Within rev-vdW-DF2, a single Sc_Si defect in the first atomic layer of Ni/Si-terminated NiSi(010) (axes b < a < c) (remark: this method missed its lab check on pure metals) is found to have a substitution energy (Sc taken from solid Sc, Si returned to solid Si) of -0.97 eV and a segregation energy (from the like site 5.0 Å deep, negative if this site is favored) of -1.26 eV.
Rh in place of one Ru atom 4.6 Å below the Ru(10-10) surface was studied in BEEF-vdW on rescaled rev-vdW-DF2 geometries (remark: the same calculation in rev-vdW-DF2 missed its lab check on pure metals), where its substitution energy (Rh taken from solid Rh, Ru returned to solid Ru) equals -0.04 eV.
Within RPBE on r2SCAN geometries, Mg-for-Ru substitution in amorphous Ru72B28 (mean over sites) (remark: not checked against measurements; a learned potential made the glass) is found to have a substitution energy (against bulk Mg and bulk Ru) of -0.05 eV.
Within BEEF-vdW on rescaled rev-vdW-DF2 geometries, Sc in place of one Ir atom 4.4 Å below the Al/Ir-terminated IrAl(110) surface (remark: the same calculation in rev-vdW-DF2 missed its lab check on pure metals) is found to have a substitution energy (Sc taken from solid Sc, Ir returned to solid Ir) of 1.37 eV.
Sb in place of one Si atom in the top plane of the Si/Ti-terminated C54-TiSi2(131) surface (axes a < b < c) was studied in r2SCAN+rVV10 on rescaled rev-vdW-DF2 geometries (remark: the same calculation in rev-vdW-DF2 missed its lab check on pure metals), where its substitution energy (Sb taken from gaseous SbH3 minus 3/2 H2, Si returned to solid Si) equals -1.89 eV and its segregation energy (from the like site 4.6 Å deep, negative if this site is favored) equals -1.59 eV.
Ir-substituted Ta(110) (one host atom replaced in the top layer) was studied in r2SCAN+rVV10 on rescaled rev-vdW-DF2 geometries (remark: the same calculation in rev-vdW-DF2 missed its lab check on pure metals), where its substitution energy (Ir taken from solid Ir, Ta returned to solid Ta) equals -1.84 eV and its segregation energy (from the like site 4.6 Å deep, negative if this site is favored) equals 0.23 eV.
Within RPBE on rescaled rev-vdW-DF2 geometries, Ir in place of one Rh atom 4.3 Å below the Rh(111) surface (remark: the same calculation in rev-vdW-DF2 missed its lab check on pure metals) is found to have a substitution energy (Ir taken from solid Ir, Rh returned to solid Rh) of -0.07 eV.
a single W-for-Ti substitution 3.1 Å under the mixed Si–Ti termination of TiSi(210) (axes b < c < a) was studied in RPBE on rescaled rev-vdW-DF2 geometries (remark: the same calculation in rev-vdW-DF2 missed its lab check on pure metals), where its substitution energy (W taken from solid W, Ti returned to solid Ti) equals 1.22 eV and its segregation energy (from the like site 5.1 Å deep, negative if this site is favored) equals -0.11 eV.
a single As_Al defect 2.9 Å beneath the Al-terminated NiAl(100) surface was studied in BEEF-vdW on rescaled rev-vdW-DF2 geometries (remark: the same calculation in rev-vdW-DF2 missed its lab check on pure metals; the clean slab may be magnetic), where its substitution energy (As taken from gaseous AsH3 minus 3/2 H2, Al returned to solid Al) equals 1.04 eV.
Within rev-vdW-DF2, Pd substituting for one Ta atom at a depth of 1.3 Å in Al-terminated Al3Ta(110) (remark: this method missed its lab check on pure metals) is found to have a substitution energy (Pd taken from solid Pd, Ta returned to solid Ta) of 0.05 eV and a segregation energy (from the like site 4.0 Å deep, negative if this site is favored) of 0.06 eV.
substitutional Ag on the Ta site 0.9 Å below the N-terminated ε-TaN(10-11) surface was studied in rev-vdW-DF2 (remark: this method missed its lab check on pure metals; a host atom moved far off its site), where its substitution energy (Ag taken from solid Ag, Ta returned to solid Ta) equals 2.69 eV and its segregation energy (from the like site 3.3 Å deep, negative if this site is favored) equals -2.03 eV.
Within RPBE on rescaled rev-vdW-DF2 geometries, Cu(111) with one Cu atom 4.1 Å below the surface replaced by Zr (remark: the same calculation in rev-vdW-DF2 missed its lab check on pure metals) is found to have a substitution energy (Zr taken from solid Zr, Cu returned to solid Cu) of 0.43 eV.
an V atom occupying an Hf site in amorphous Hf41Si11N48 (mean over sites) was studied in PBEsol on r2SCAN geometries (remark: not checked against measurements; a learned potential made the glass), where its substitution energy (against bulk V and bulk Hf) equals 2.01 eV.
Within BEEF-vdW on rescaled rev-vdW-DF2 geometries, a single In_Sc defect 2.6 Å beneath the Sc-terminated ScSi(010) surface (axes c < a < b) (remark: the same calculation in rev-vdW-DF2 missed its lab check on pure metals; run without spin, though it may be magnetic) is found to have a substitution energy (In taken from gaseous InH3 minus 3/2 H2, Sc returned to solid Sc) of 0.87 eV and a segregation energy (from the like site 4.8 Å deep, negative if this site is favored) of 0.02 eV.
Within r2SCAN+rVV10 on rescaled rev-vdW-DF2 geometries, a single Pt impurity on a subsurface Ni site 5.2 Å deep in ferromagnetic Ni(100) (remark: the same calculation in rev-vdW-DF2 missed its lab check on pure metals) is found to have a substitution energy (Pt taken from solid Pt, Ni returned to ferromagnetic solid Ni) of -0.20 eV.
Within BEEF-vdW on rescaled rev-vdW-DF2 geometries, Pd in place of one Ir atom 0.8 Å below the Si-terminated IrSi(011) surface (axes b < a < c) (remark: the same calculation in rev-vdW-DF2 missed its lab check on pure metals) is found to have a substitution energy (Pd taken from solid Pd, Ir returned to solid Ir) of -0.20 eV and a segregation energy (from the like site 3.5 Å deep, negative if this site is favored) of -0.24 eV.